Computed values

Within HSE06, a (100)-oriented slab of AgMgRbTe2 (~9 Å thick) is found to have a conduction band minimum below the vacuum level of 2.46 eV.
Within r²SCAN, the (11-20) surface of Ti2Ni3Si4 [P-3m1] (3.8 Å film) is found to have a γ_surf of 1.78 J/m².
Within HSE06, Bi substituting for Te (next to 2 Cd and 2 Hg) in Cd5Hg3Se6Te2 [P1] (1 in 4) is found to have a calculated HOMO-LUMO gap of 0.000 eV.
A (110)-oriented slab of CuNi2Sb (~10 Å thick, outermost Cu replaced by Ag) was studied in HSE06, where its calculated Eg equals 0.00 eV.
Within r2SCAN+rVV10, a W atom occupying a Co lattice site (W_Co) in B2 CoSi (doped with 12.5% tungsten) is found to have a DOS near EF (about ±0.4 eV) of 0.303 states/eV per atom, a degree of spin polarisation around EF of 4.86 %, a total magnetic moment per cell of 5.121 μ_B and a highest spin magnetic moment among all atomic sites of 0.972 μ_B.
Within r²SCAN, Ta substituting for Ti (8-fold site) in Ti4WRu3 [P4/mmm] (1 in 16) is found to have an energy of substitution of 0.47 eV.
A N atom occupying an O lattice site (N_O) in rhombohedral O6RuScSr2 [R-3, rhombohedral] (site fraction 1/18) was studied in r²SCAN (remark: not the ground state; doubtful: two programs disagree under PBEsol), where its energy of substitution equals 4.16 eV.
Within PBEsol, tetragonal CaGa4(100) [I4/mmm, tetragonal] (6.5 Å thick film) is found to have a γ_surf of 0.80 J/m².
triclinic Co2FeNiPd [P-1, triclinic] was studied in SOGGA, where its net magnetization equals 1.39 μ_B/atom.
A Hf atom occupying an Y lattice site (Hf_Y) in cubic Al2Ni6Y3 [Im-3m, cubic] (site fraction 1/12) was studied in r²SCAN, where its energy of substitution equals 0.01 eV.
Within LDA, a neutral Ca-site vacancy (V_Ca) in orthorhombic Ag2CaSr [Pmma, orthorhombic] (supercell of 32 atoms) is found to have a DOS near EF (about ±0.4 eV) of 0.534 states/eV per atom.
The (100) surface of WPt2Ni [I4/mmm] (7.6 Å film) was studied in EAM (force field), where its γ_surf equals 2.29 J/m².
A neutral La vacancy (next to 6 Se) in La4SSe5 [Immm] (30-atom cell) was studied in r²SCAN (remark: doubtful: the moment doesn't fit the electron count, so bands are partly filled on this k-mesh), where its total magnetic moment per cell equals 0.667 μ_B and its highest spin magnetic moment among all atomic sites equals 0.072 μ_B.
A neutral N-on-Ga antisite (site 2 of 3) in InGa5Al2N8 [C222] (32-atom cell) was studied in DD-r2SCANH, where its calculated maximum bandgap in the neighbourhood of the Fermi energy equals 1.883 eV and its calculated HOMO-LUMO gap equals 1.883 eV.
tetragonal Cu2InRh [P4/mmm, tetragonal] was studied in r²SCAN, where its DOS near EF (about ±0.4 eV) equals 0.270 states/eV per atom.
The (110) surface of Nb3In [P4/mmm] (12.0 Å film) was studied in PBEsol, where its DOS near EF (about ±0.2 eV) equals 0.876 states/eV per atom.
Within r2SCAN+SOC, the (100) surface of La4RuIr [Cmmm] (4.7 Å film) is found to have a work function of 2.79 eV.
Within SCAN+rVV10, a sheet of NbNi2Te2Se [P21/m] (1 layer) is found to have a work function of 4.81 eV.
Neutral antisite Au on the In sublattice (Au_In) in tetragonal AlAu2InPd2Ti2 [P-4m2, tetragonal] (supercell of 32 atoms) was studied in PBEsol, where its DOS near EF (about ±0.4 eV) equals 0.633 states/eV per atom.
tetragonal AlCu4Y5(110) [P4/mmm, tetragonal] (9.7 Å thick film) was studied in LDA (remark: doubtful: it includes the strain energy of another functional's geometry), where its γ_surf equals 1.31 J/m².
A neutral Al-site vacancy (V_Al) (site 5 of 7) in tetragonal Al11Ti5 [P4mm, tetragonal] (supercell size: 32 atoms, chemical potential limit: Ti-rich) was studied in PBEsol, where its defect formation energy equals 1.90 eV.
Se substituting for P in Sc8P3S4O [R-3m] (1 in 6) was studied in PBEsol, where its energy of substitution equals 0.06 eV.
Within HSE06, the (11-20) surface of CsYMnBr6 [P312] (14.0 Å film) is found to have a conduction band minimum below the vacuum level of 2.68 eV.
Within r²SCAN, trigonal Ca2RaSb2(10-11) [P-3m1, trigonal] (11.9 Å thick film) is found to have a conduction band minimum below the vacuum level of 1.91 eV.
Within r2SCAN+rVV10, monoclinic HfPt2S3Se3 [Cm, monoclinic] is found to have a calculated Eg of 0.84 eV.
A neutral N-site vacancy (V_N) in cubic BHf4N3 [Pm-3m, cubic] (supercell of 32 atoms) was studied in PBEsol, where its DOS near EF (about ±0.4 eV) equals 0.271 states/eV per atom.
Within LDA, the (110) surface of Co2AlSi [Fm-3m] (7.9 Å film) is found to have a DOS near EF (about ±0.2 eV) of 0.535 states/eV per atom and a highest spin magnetic moment among all atomic sites of 0.000 μ_B.
rhombohedral Cd5SSe3Te(11-20) [R3m, rhombohedral] (8.6 Å thick film) was studied in HSE06, where its average nearest-neighbor distance equals 2.592 Å, its distance between the top and bottom atomic planes of the slab equals 7.614 Å and its minimum nearest-neighbour distance equals 2.473 Å.
The (100) surface of CaAu2GaAl [I-4m2] (6.2 Å film) was studied in r2SCAN+SOC, where its DOS near EF (about ±0.2 eV) equals 0.480 states/eV per atom.
A neutral Sn-site vacancy (V_Sn) (site 2 of 3) in trigonal Si3Sn [P3m1, trigonal] (supercell size: 36 atoms, chemical potential limit: Si-rich) was studied in HSE06 (remark: doubtful: it includes the strain energy of another functional's geometry), where its defect formation energy equals 3.78 eV.
Within PET-OMat-S (machine-learned potential), orthorhombic Ag2BeSiTe4 [Fmm2, orthorhombic] is found to have a cell volume per atom of 28.8 Å³ per atom.
The neutral H interstitial (H_i) in orthorhombic Al4TaTi [Cmcm, orthorhombic] (supercell of 36 atoms) was studied in r2SCAN+SOC, where its DOS near EF (about ±0.4 eV) equals 0.416 states/eV per atom.